Calculated properties

Calculations on interstitial B in ZrSi2 in Cmcm (most stable site, B takes a site of Si and pushes that atom out, B next to 3 Si, host Si displaced off the lattice sites, B taken from B2H6 with release of H2) with r2SCAN+rVV10 on rescaled r2SCAN geometries (remark: not checked against measurements) yield a solution energy without ZPE correction of 2.47 eV and a solution energy E_sol with r²SCAN ZPE of 2.11 eV.
With transition-state theory on RPBE with PBEsol's prefactor, we obtain for Co/Ti(0001) (single adatom, B step, triangular microfacet) (remark: the same calculation in r2SCAN+rVV10 missed its lab check on barriers; the prefactor is assumed, and may be tenfold off) a per-path rate constant for hopping along the foot of the step at 25 °C of 3.7e+10 s⁻¹ and a per-path rate constant for hopping along the foot of the step at 100 °C of 9e+10 s⁻¹.
With HISS, we obtain for H_i near the Al₂SiO₅/GaN(0001) interface (a-Al₂SiO₅/GaN(000-1) (N face) interface 2, 2.8 Å into the a-Al₂SiO₅, 1 O bonded at q = +1, 1 Al bonded at q = -1) (remark: one site in one model; not converged with the cell's size; its depth differs with its charge; the same calculation in HSE06 missed its lab check) a trap energy E_T − E_V for the +1/-1 transition, with respect to the GaN valence band of 3.44 eV.
Calculations on gaseous MoO2Cl(OH) (name: chloro(hydroxo)dioxomolybdenum) with binary-encounter-Bethe (BEB) theory on G0W0 levels//ωB97X-D3(BJ) (remark: not checked against measurements) yield a maximum total electron-impact ionization cross section of 12.3 Å² and an energy of the electron-impact ionisation cross-section maximum of 88 eV.
Calculations on an extra Zr atom in amorphous Si3N4 (charge 0, mean over cells' lowest sites) with r2SCAN (remark: not checked against measurements; a learned potential made the glass; the guest binds to a flaw of the glass in some cells) yield a solution energy with bulk zirconium as the reference state of -0.51 eV and a solution energy relative to an isolated Zr atom of -6.18 eV.
Calculations on O-deficient, Eu-doped monoclinic ZrO₂ (P21/c), 6.25% of cation sites holding Eu and 1.56% of O sites empty for charge neutrality (zero stress, one Zr₃₀Eu₂O₆₃ special quasirandom structure (SQS)) with HSE06 (remark: not checked against measurements) yield a mean high-frequency relative permittivity of 4.44.
With LAK on r2SCAN geometries, we obtain for an O atom (neighbours Ga at 1.82 Å (which has 4 O), Zn at 1.90 Å (3 O), Zn at 1.95 Å (4 O); 3.13 Å from the defect) at an O vacancy (charge 0; the missing O was bonded to 3 Zn; nearest metals Zn at 1.6 Å, Zn at 1.7 Å, Zn at 2.1 Å, Zn at 3.0 Å and Zn at 3.0 Å) in amorphous InGaZnO_x (In/Ga/Zn molar ratio 1/1/4) (remark: such values missed their lab check; a learned potential made the glass; the sign means little, as η is near 1) an electric quadrupole coupling constant C_Q of the O-17 nucleus of -4.30 MHz and a quadrupolar asymmetry of 0.91.
With rev-vdW-DF2//r2SCAN+rVV10, we obtain for the ligand transfer F* + Hacac → acac* + HF, which hands acac to a top Ga atom (originally bonded to 5 F) on amorphous GaF₃ model (1.39 nm² surface cell) (remark: not checked against measurements; one site of one small amorphous model) an adsorption energy E_ads prior to reaction, with negative values for exothermic adsorption of -1.38 eV and a net reaction energy including product desorption, relative to the separated reactants, for the lowest-energy surface form found of -0.84 eV.
Calculations on In(CH3)3/GaP(110) (clean surface) (associative (non-dissociative) adsorption at 0.80 nm⁻²) with RPBE-D3//r2SCAN+rVV10 (remark: the same calculation in r2SCAN+rVV10 missed its lab check; partly dissociated, with a bond stretched by over 18%; at best metastable, as a reacted form is lower in r2SCAN+rVV10) yield a binding energy to the surface (negative if bound) of -1.27 eV.
Calculations on a free-standing (100) film of 6 cation layers cut from non-polar orthorhombic (Pbcn) Hf0.5Zr0.5O2 (indexed on a 4.9 × 5.7 × 5.2 Å cell, Hf and Zr in alternate planes, with 1 × (O replaced by 2 F) on each face per 30 Å² cell) with PBEsol on r2SCAN+rVV10 geometries (remark: not checked against measurements; the bare film is only metastable) yield a ΔE_rxn per O exchanged for 2 F (clean-slab reference, HF consumed, H₂O formed, negative if favored) of -2.637 eV.
With HSE06, we obtain for a Si vacancy with added 4 H near the interface of HfO2/SiO2 on Si(001) (in the silicon, 3.0 Å away from interface 1 with SiO₂, top (001) face) (remark: one site in one model; a nearby site is lower; a lower state of another sort isn't counted; not checked against measurements) a binding energy (positive if bound) relative to 4 separate atoms of interstitial H 6.5 Å into the Si (Fermi level at the VBM of Si) of 6.55 eV and a binding energy (positive if bound) relative to 4 separate atoms of interstitial H 6.5 Å into the Si (Fermi level at mid-gap of Si) of 8.91 eV.
With RPBE on rescaled r2SCAN geometries, we obtain for a free-standing 0.56 nm thick (100) film of PdSi in Pnma (8 atomic layers, both faces Si-terminated and cut 0.97 Å above the next Pd layer, 300 K, current along [001]) (remark: not checked against measurements) a ballistic-limit G/W of 3.21 G₀/nm, a ballistic conductance per unit area of 0.440 ×10¹⁵ S/m², a ratio of ballistic conductance per cross-sectional area to that of the bulk of 0.995 and a bulk-normalized conductivity (CRTA, same τ as bulk) of 0.458.
With r2SCAN+rVV10, we obtain for an Al atom (in C4H10AlO; bonded to O and C, and to Ge of the surface) of reacted AlMe2(OiPr) (split into C4H10AlO (on Ge and Si) and CH3 (on Si)) on clean p(2×2)-reconstructed Si₀.₅Ge₀.₅(100) surface with asymmetric dimers (adsorbate coverage of 0.82 per nm²) (remark: one random arrangement of the alloy; other products may be lower) an Al-O bond distance of 1.83 Å, an Al-C bond distance of 1.94 Å, a distance from adsorbate Al to the bonded surface Ge atom of 2.41 Å and a vertical distance above the highest heavy atom of the adsorbate-free surface of 0.8 Å.
Calculations on the In_Ti defect in TiC (titanium carbide) in #225 with PBEsol on r2SCAN geometries (remark: not checked against measurements) yield a defect formation energy of dissolved In, chemical potentials fixed by bulk In and bulk Ti of 7.09 eV.
Calculations on an O vacancy holding one H in amorphous In2O3 (in cells of 150 atoms) (mean over sites) with HSE06 (relaxed in HSE06) (remark: a learned potential made the glass; not checked against measurements; the RPA puts such levels lower in energy; leaves out sites that trap nothing, so probably too deep for the whole film; some of its traps are shallow in r2SCAN, and may ionise in a larger cell) yield a (+1/−1) level's depth below the conduction band minimum of -1.31 eV and an energy separation E_C − E_T for the +1/-1 transition, each charge state having made any downhill hop of -1.46 eV.
With r2SCAN, we obtain for an O atom (bonded to 4 In; 3.87 Å from the defect) at interstitial H (charge -1; as a hydroxyl; nearest metals In at 2.6 Å, In at 2.7 Å, In at 2.7 Å, In at 2.7 Å and In at 2.7 Å) in amorphous InGaZnO_x (In/Ga/Zn molar ratio 4/1/1) (remark: such values missed their lab check; a learned potential made the glass; the structure isn't a minimum in HSE06; it may ionize in a larger cell; metals trap two of the electrons, and in HSE06 such forms are almost never as stable as charge +1) an electric quadrupole coupling constant C_Q of the O-17 nucleus of -3.40 MHz and a quadrupolar asymmetry of 0.43.
Calculations on gaseous SiHBr2 (name: dibromosilyl radical) with G0W0@ωB97X-D3(BJ)//ωB97X-D3(BJ) (remark: not checked against measurements) yield a binding energy of occupied level 7, counted from the highest, with levels of like energy grouped of 13.5 eV, a binding energy of occupied level 8, counted from the highest, with levels of like energy grouped of 13.8 eV, a binding energy of occupied level 9, counted from the highest, with levels of like energy grouped of 17.1 eV, a binding energy of occupied level 10, counted from the highest, with levels of like energy grouped of 17.7 eV, a binding energy of occupied level 11, counted from the highest, with levels of like energy grouped of 24.4 eV and a binding energy of occupied level 12, counted from the highest, with levels of like energy grouped of 25.0 eV.
With LAK on r2SCAN geometries, we obtain for silicon-doped P6₃mc InN with 1.39% substitution on the indium sublattice (4.5×10²⁰ dopant atoms/cm³) (neutral dopants in a periodic supercell, undoped r2SCAN lattice parameters, without SOC) (remark: not checked against measurements) an E_F − E_C (undoped host with the same number of electrons in jellium) of 1.181 eV.
Calculations on the Ptᵢ defect in zinc-blende gallium arsenide in #216 (charge-neutral) with HSE06 (partly with r2SCAN force constants) + T-matrix and Boltzmann transport (remark: the same calculation in r2SCAN missed its lab check; rough, as an atom is too loosely held to be harmonic) yield a lattice thermal conductivity at 300 K for a defect concentration of 1 × 10¹⁷ cm⁻³ of 45.9 W/(m·K), a k_L (300 K, defect conc. 1e18 cm⁻³) of 44.1 W/(m·K), a lattice heat conductivity for 1 × 10¹⁹ defects per cubic centimeter at 300 K of 36.4 W/(m·K), a κ_L at 300 K with 1 × 10²⁰ defects/cm³ of 18.0 W/(m·K) and a phononic thermal conductivity at 300 K with 1 × 10²¹ defects per cubic centimetre of 5.40 W/(m·K).
With ωB97M-V on a saddle from the learned potential OrbMol-v2, we obtain for the gas-phase abstraction SiH2I2 + F → SiHI2 + HF (remark: not checked against measurements; DFT didn't confirm this saddle) a saddle-point electronic energy relative to the reactant asymptote on the doublet potential energy surface of -1.0 kJ/mol.
Calculations on AcBbA BcCaB-stacked bilayer In₂S₃ (α-In₂Se₃ structure) with the tetrahedral sides facing each other (under +2% biaxial strain, stacking listed bottom to top, anions in uppercase) with HSE06 on r2SCAN+rVV10 geometries (remark: not checked against measurements; a layer's own planes slip at some shifts, so it may keep its form only by symmetry) yield a theoretical VBM–CBM gap of 1.74 eV.
With r2SCAN, we obtain for V_O near the amorphous-Al₂O₃/ZnO(11-20) interface (within a-Al₂O₃, 3.1 Å beyond interface 1, first shell of 4 Al) (remark: one site in one model; shallow levels aren't counted; a lower structure may be missing) a stable charge state across the ZnO band gap of 2 e.
Calculations on the Ruᵢ defect in orthorhombic perovskite lead zirconate in #55 (under the most favourable growth conditions for the dopant, Δμ_Ru = 0 eV relative to the elemental phase) with r2SCAN with HSE06 band edges (remark: a lower state may be missing; an unsure finite-size correction; not checked against measurements) yield a defect formation energy of the +5 charge state for E_F at the valence band edge of -5.05 eV.
With r2SCAN, we obtain for wurtzite ZnO in which Li replaces 4.17% of the cations and 2.08% of the O sites are left vacant for charge compensation (σ = 0, monodomain, single SQS configuration, Zn₄₆Li₂O₄₇) (remark: not checked against measurements) an elastic constant C11 of 194 GPa, an elastic constant C12 of 118 GPa, an elastic constant C13 of 103 GPa, an elastic constant C33 of 200 GPa and an elastic constant C44 of 35 GPa.